First-principles data

monoclinic Zn2Ge2AsP3 [C2, no. 5] was studied in r2SCAN, where its lattice thermal conductivity in its best direction at 300 K by the Boltzmann equation in r2SCAN equals 30.42 W/(m K).

GaN was studied in r2SCAN, where its lattice thermal conductivity in its best direction at 300 K by the Boltzmann equation in r2SCAN equals 231.69 W/(m K) and its rise in the lattice thermal conductivity in r2SCAN at 300 K with one isotope of each element equals 36.8 %.

Within r²SCAN+rVV10, orthorhombic CsLaZnTe3 [Cmcm, no. 63] is found to have a lattice thermal conductivity in its best direction at 300 K by the Boltzmann equation in r2SCAN of 1.40 W/(m K).

Within r2SCAN, monoclinic Li2SnSe3 [Cc, no. 9] is found to have a lattice thermal conductivity in its best direction at 300 K by the Boltzmann equation in r2SCAN of 4.02 W/(m K).

orthorhombic NaCaAsO4 [Pnma, no. 62] was studied in r2SCAN, where its lattice thermal conductivity in its best direction at 300 K by the Boltzmann equation in r2SCAN equals 4.17 W/(m K).

Within r2SCAN, tetragonal Cu2InGaS4 [I-4, no. 82] is found to have a lattice thermal conductivity in its best direction at 300 K by the Boltzmann equation in r2SCAN of 8.08 W/(m K).

Within r2SCAN, YVO4 [I41/amd] is found to have a lattice thermal conductivity in its best direction at 300 K by the Boltzmann equation in r2SCAN of 11.48 W/(m K).

tetragonal Cu2BeSnTe4 [I-4, no. 82] was studied in r²SCAN+rVV10, where its lattice thermal conductivity in its best direction at 300 K by the Boltzmann equation in r2SCAN equals 9.84 W/(m K).

tetragonal InAlP2 [P-4m2, no. 115] was studied in r2SCAN, where its lattice thermal conductivity in its best direction at 300 K by the Boltzmann equation in r2SCAN equals 42.01 W/(m K).

Within r²SCAN+rVV10, CuCd2AlTe4 [I-42m] is found to have a lattice thermal conductivity in its best direction at 300 K by the Boltzmann equation in r2SCAN of 4.58 W/(m K).

Within r²SCAN+rVV10, trigonal Sr2Ga2S5 [P-3m1, no. 164] is found to have a lattice thermal conductivity in its best direction at 300 K by the Boltzmann equation in r2SCAN of 6.76 W/(m K).

Within r2SCAN, Mg2Cd3TeS4 [Cmc21] (temperature: 300, grain: 20) is found to have a lattice thermal conductivity in its best direction at 300 K by the Boltzmann equation in r2SCAN of 4.13 W/(m K), a mean lattice thermal conductivity with one isotope of each element at 300 K by the Boltzmann equation in r2SCAN of 3.28 W/(m K), a share of the heat-carrying phonons' scattering that is by four-phonon collisions at 300 K by the Boltzmann equation in r2SCAN of 14.2 %, a free path beyond which half of the heat is carried at 300 K by the Boltzmann equation in r2SCAN of 197.3 nm, a lattice thermal conductivity along a at 300 K by the Boltzmann equation in r2SCAN of 2.53 W/(m K) and a lattice thermal conductivity along b at 300 K by the Boltzmann equation in r2SCAN of 3.02 W/(m K).